PBE against the same mixture run on NiNbB in Cmcm, compare: mixture finished: formation energy from competing phases (GGA-PBE) = -3 meV atom⁻¹
r2SCAN+rVV10 run on InNbI6 in R-3 finished: total magnetic moment per atom = 0.00 μ_B/atom
DFT (r2SCAN) run on RuFeMn4 in Cmmm finished: atomic volume = 13.4 Å^3/atom
DFT (r2SCAN) run on caesium hexafluoroplatinate(IV) in P-3m1 finished: calculated density = 5.67 g cm⁻³, E_compound − E_competing phases = -70 meV atom⁻¹, cohesive energy Ec = 3.77 eV atom⁻¹
DFT (r2SCAN) run on Al3Fe3Y2Lu in R-3m finished: enthalpy of formation = -0.29 eV atom⁻¹
r2SCAN+rVV10 run on AgAc2RbPo4 in Cmcm finished: atomic volume = 40.8 Å^3/atom
DFT-PBE run on dilithium molybdate in I-42m finished: total magnetic moment per atom = 0.00 μ_B/atom
r2SCAN linear response run on LiCuFe2O4 in Pm finished: width of the magnon spectrum calculated by linear response = 140 meV, Curie-Weiss temperature from linear response = -1132 K, spin-wave speed c from linear-response exchange parameters = 45.4 km s⁻¹
DFT (r2SCAN) run on ReV2O6 in P-31m finished: shear modulus = 127 GPa, modulus of elasticity in tension = 330 GPa
DFT (r2SCAN) run on AgSrAs in P-6m2 finished: calculated density = 5.91 g cm⁻³, E_compound − E_competing phases = 52 meV atom⁻¹, cohesive energy Ec = 3.38 eV atom⁻¹, density of states at the Fermi level = 0.09 per eV per atom
a learned potential (on structures that it relaxed and DFT didn't) run on Hg2Li5As3Se12 in I-4, ion: Li, by: vacancy, directions: 1 finished: activation energy for lithium migration by the vacancy mechanism along the most favourable path, from a machine-learned interatomic potential = 0.33 eV
DFT (r2SCAN) run on NiMnS2 in P-3m1 finished: maximum on-site magnetic moment = 4.16 μ_B, saturation magnetization = 0.57 T, min(E_non-FM) − EFM = 115 meV per magnetic atom
hybrid DFT (HSE06) run on PbLiBr3 in Cmcm finished: calculated minimum vertical gap between the valence and conduction bands = 4.24 eV
spin-polarised G0W0 from r2SCAN run on chromium antimonate in Cmmm, start: r²SCAN finished: E(lowest empty d) − E_CBM (G0W0, r2SCAN starting point) = 0.02 eV
r2SCAN+rVV10 run on HgPrTlTe3 in Cmcm finished: atomic volume = 33.7 Å^3/atom
DFT-PBE run on elpasolite TiNaK2F6 finished: atomic volume = 15.5 Å^3/atom
DFT (r2SCAN) run on MnNa2TeO6 in P-31c finished: calculated density = 4.54 g cm⁻³, E_compound − E_competing phases = -64 meV atom⁻¹, cohesive energy Ec = 4.23 eV atom⁻¹
r2SCAN+rVV10 run on ordered MnI0.5Br0.5Cl in R3m finished: atomic volume = 26.2 Å^3/atom
HSEsol run on caesium tetraiodoaluminate in I41/a finished: atomic volume = 47.7 Å^3/atom
DFT (r2SCAN) run on VLiCl3 in R3c finished: calculated density = 2.80 g cm⁻³, E_compound − E_competing phases = 33 meV atom⁻¹, cohesive energy Ec = 3.85 eV atom⁻¹
DFT-PBE run on AgRuF8 in P2/m finished: calculated density = 3.67 g cm⁻³, cohesive energy Ec = 3.20 eV atom⁻¹
DFT (r2SCAN) run on Sc2RhSi2 in C2/m finished: total magnetic moment per atom = 0.00 μ_B/atom
r2SCAN+U run on MnBe2O4 in C2/m finished: shear modulus = 120 GPa, modulus of elasticity in tension = 297 GPa
r2SCAN+U run on AgNiF3 in R-3c finished: calculated density = 6.10 g cm⁻³, E_compound − E_competing phases = -6 meV atom⁻¹